{"formula": "BeAu₂HfTe₄", "sg": "#111", "xc": "HSE06", "net magnetic moment μ [Bohr magnetons per atom]": 0.00}
{"formula": "Ni₄RuBe₄Te", "sg": "#129", "xc": "r2SCAN", "remark": "the magnetic order is undecided", "net magnetic moment μ [Bohr magnetons per atom]": 0.01}
{"formula": "Sc₁₀Ru₂Sn₅", "sg": "#8", "xc": "r2SCAN", "net magnetic moment μ [Bohr magnetons per atom]": 0.00}
{"formula": "VFeCuB₆", "sg": "#194", "xc": "r2SCAN", "net magnetic moment μ [Bohr magnetons per atom]": 0.33}
{"formula": "ZrSiSb", "sg": "Pnma", "xc": "r2SCAN", "net magnetic moment μ [Bohr magnetons per atom]": 0.00}
{"formula": "pyrochlore indium digermanate", "xc": "r2SCAN+rVV10", "net magnetic moment μ [Bohr magnetons per atom]": 0.00}
{"formula": "tungsten silicide (WSi₂)", "sg": "#70", "xc": "r2SCAN", "net magnetic moment μ [Bohr magnetons per atom]": 0.00}
{"formula": "GaSeI", "sg": "#160", "xc": "r2SCAN+D4", "net magnetic moment μ [Bohr magnetons per atom]": 0.00}
{"formula": "TaMnCo2Sb2", "sg": "P-4m2", "xc": "r2SCAN", "net magnetic moment μ [Bohr magnetons per atom]": 0.67}
{"formula": "Y₃Cu₄Si₄", "sg": "#59", "xc": "r2SCAN", "net magnetic moment μ [Bohr magnetons per atom]": 0.00}
{"formula": "HeLa₈N₈", "sg": "#216", "xc": "r2SCAN", "net magnetic moment μ [Bohr magnetons per atom]": 0.00}
{"formula": "ZrRu2Si2", "sg": "I4/mmm", "xc": "r2SCAN", "net magnetic moment μ [Bohr magnetons per atom]": 0.00}
{"formula": "Sr₃MgCdSb₂Te₂", "sg": "#160", "xc": "r2SCAN+rVV10", "net magnetic moment μ [Bohr magnetons per atom]": 0.00}
{"formula": "In₄GaAs₅", "sg": "#4", "xc": "HSE06", "net magnetic moment μ [Bohr magnetons per atom]": 0.00}
{"formula": "MgRuN2", "sg": "I-42d", "xc": "HSE06", "net magnetic moment μ [Bohr magnetons per atom]": 0.00}
{"formula": "Gd₄GaTe₃", "sg": "#13", "xc": "r2SCAN", "remark": "the magnetic order is undecided", "net magnetic moment μ [Bohr magnetons per atom]": 0.02}
{"formula": "Na₂Mg₇", "sg": "#164", "xc": "r2SCAN+rVV10", "net magnetic moment μ [Bohr magnetons per atom]": 0.00}
{"formula": "LiMg₂₃MnMo₇N₃₂", "sg": "#8", "xc": "r2SCANh", "net magnetic moment μ [Bohr magnetons per atom]": 0.00}
{"formula": "Ti₈Si₁₆O₄₇Se", "sg": "#1", "xc": "r2SCANh", "net magnetic moment μ [Bohr magnetons per atom]": 0.00}
{"formula": "Cr₂Zr₂TiO₁₂", "sg": "#2", "xc": "r2SCAN", "net magnetic moment μ [Bohr magnetons per atom]": 0.00}
{"formula": "HgCd₁₁Zn₁₁BeO₂₄", "sg": "#1", "xc": "B3LYP", "net magnetic moment μ [Bohr magnetons per atom]": 0.00}
{"formula": "Sn(CN₂)₂", "sg": "#60", "xc": "r2SCAN+rVV10", "net magnetic moment μ [Bohr magnetons per atom]": 0.00}
{"formula": "Zr3PS4", "sg": "P63/mmc", "xc": "r2SCAN", "net magnetic moment μ [Bohr magnetons per atom]": 0.00}
{"formula": "Ca₄Al₂Sb₂Te₃", "sg": "#194", "xc": "r2SCAN+rVV10", "net magnetic moment μ [Bohr magnetons per atom]": 0.00}